DFT results

Ta at the coincidence interface of Mo(110) with bcc Ta(110), most stable site, one solute atom per 0.63 nm², matched at 9:8 surface cells, rotated by 19.5°, Ta strained by 1.1% and 1.1% / r2SCAN (remark: an idealized interface, with no sites tried inside the Ta; an atom of the conductor has entered the other material) / d_min(Ta-Mo) at the Ta solute 2.73 Å / Bader charge of the Ta solute 0.60 e / Voronoi cell volume of the Ta solute 15.9 Å³